## the reaction CHCHCHC* + O* → CCHCHC* + OH* on Ru(10-11)
rev-vdW-DF2 results
remark: not checked against measurements
ΔE of reaction with adsorbates at infinite separation: 0.15 eV